When Ga<sub>6</sub>ZnSiN<sub>8</sub> (Pm, No. 6) is calculated with GGA-PBEsol, the average volume per atom is 11.1 Å³/atom.
We ran GGA-PBEsol on MnNiB2P2 (Pm) (+2.4% biaxial strain in the (010) plane) and found that its largest P–ligand distance in the first coordination shell is 2.445 Å and its lattice strain perpendicular to the (010) planes is -2.243 %.